Relaxed structures from a DFT study of the reaction Al(C2H5)* → Al* + C2H5* on Al-terminated Al3Ti(110) precovered with 10.7 C per nm²

They can include metastable forms and reference structures, such as a clean host or a free molecule. Learned potentials proposed many of the starting structures, and made any amorphous part.

A slab (Al66C15Ti18), relaxed in rev-vdW-DF2 with the first 48 atoms held:
99
Lattice="10.842 0 0 -2.7105 12.9145 0 0 0 27.5" pbc="T T F"
Al 1.355 2.152 6
Al 4.066 2.152 6
Al 6.776 2.152 6
Al 9.487 2.152 6
Al -1.355 6.457 6
Al 1.355 6.457 6
Al 4.066 6.457 6
Al 6.776 6.457 6
Al -1.355 10.762 6
Al 1.355 10.762 6
Al 4.066 10.762 6
Al 6.776 10.762 6
Al 0 0 7.355
Ti 2.711 0 7.355
Al 5.421 0 7.355
Ti 8.132 0 7.355
Ti 0 4.305 7.355
Al 2.71 4.305 7.355
Ti 5.421 4.305 7.355
Al 8.132 4.305 7.355
Al 0 8.61 7.355
Ti 2.711 8.61 7.355
Al 5.421 8.61 7.355
Ti 8.131 8.61 7.355
Al 1.355 2.152 8.71
Al 4.066 2.152 8.71
Al 6.776 2.152 8.71
Al 9.487 2.152 8.71
Al -1.355 6.457 8.71
Al 1.355 6.457 8.71
Al 4.066 6.457 8.71
Al 6.776 6.457 8.71
Al -1.355 10.762 8.71
Al 1.355 10.762 8.71
Al 4.066 10.762 8.71
Al 6.776 10.762 8.71
Ti 0 0 10.066
Al 2.711 0 10.066
Ti 5.421 0 10.066
Al 8.132 0 10.066
Al 0 4.305 10.066
Ti 2.71 4.305 10.066
Al 5.421 4.305 10.066
Ti 8.132 4.305 10.066
Ti 0 8.61 10.066
Al 2.711 8.61 10.066
Ti 5.421 8.61 10.066
Al 8.131 8.61 10.066
Al 4.096 10.704 11.219
Al 4.08 2.223 11.337
Al -1.283 10.646 11.306
Al 1.385 10.698 11.329
Al 6.753 10.731 11.28
Al 6.786 2.073 11.425
Al 9.503 2.196 11.398
Al 1.3 6.448 11.449
Al 6.689 6.446 11.388
Al 1.434 2.207 11.451
C 9.437 4.349 11.54
Al 3.983 6.609 11.514
Al 9.411 6.578 11.525
Ti 5.514 4.217 12.69
Al 6.99 12.818 12.738
Al 1.649 12.891 12.733
Al 5.508 8.441 12.803
C 2.903 1.362 12.893
C 8.312 1.364 12.945
Ti 0.114 4.163 12.907
Al 0.043 8.498 12.873
Ti -1.176 12.718 12.864
Al 2.714 4.494 12.962
Ti 8.259 9.079 12.991
Ti 4.267 12.582 13.145
Al 8.168 4.429 13.207
C 6.665 5.746 13.361
Ti 3.017 9.48 13.372
C 1.2 5.781 13.494
C -1.523 7.334 13.487
C 3.923 7.5 13.538
C -1.36 10.688 13.546
Al 6.873 2.213 14.099
Al 1.511 2.133 14.192
C 4.234 4.196 14.213
C 0.176 0.623 14.267
Al 4.125 2.24 14.339
C 6.775 8.866 14.267
C 1.322 8.973 14.295
C 5.537 0.796 14.353
Al 9.634 2.125 14.376
Al 2.145 7.218 14.352
Al 0.472 10.717 14.42
C 4.01 10.91 14.407
C 9.653 4.092 14.481
Al 4.93 6.036 14.468
Al 7.566 7.078 14.498
Al -0.548 5.992 14.592
Al 5.92 10.568 14.668
Al 8.229 11.632 14.95
Al 2.579 11.977 15.286
